{"compound": "molybdenum cobalt nickel boride (Mo₆CoNiB₆)", "space_group": "C2/m, No. 12", "method": "PBEsol", "mean distance from Co to its 4 nearest neighbours [Å]": 2.046, "mean distance from Ni to its 4 nearest neighbours [Å]": 2.065}